First-principles data

Crystal & Symmetry & Case & Functional & Remark & Ionization potential [eV] & measured \\
\hline
NaCl-type CsI(110) slab & - & 11.1 Å film & HSE06@PBE & - & 5.85 & CsI (Pm-3m): ionisation energy 6.4 eV (photoemission threshold) \\
lautite (AsCuS) & Pnma & (100) surface, 11.3 Å film & DFT (r2SCAN) & - & 4.43 & - \\
AgBiPCl & - & sheet, under +1% of biaxial strain in its plane & hybrid DFT (HSE06) & doubtful & 4.26 & - \\
MgSiO3 & C2/m & (100) surface, 6.2 Å film & DFT (PBEsol) & - & 7.76 & - \\
monoclinic KLa2RbTe4(010) slab & C2/m & 4.7 Å film & DFT (PBE) & - & 4.94 & - \\
strontianite (CO3Sr) & Pnma & (001) surface, 8.5 Å film & DFT (PBE) & - & 4.47 & - \\
stishovite (O2Si) & P42/mnm & (100) surface, 14.7 Å film & DFT (PBEsol) & - & 8.52 & O2Si (amorphous): ionisation energy 9.4 eV \\
Cl4H2Mg3 & - & (100)-cut slab, about 7 Å thick (on the ordered crystal's own axes) & DFT (PBE) & - & 7.41 & - \\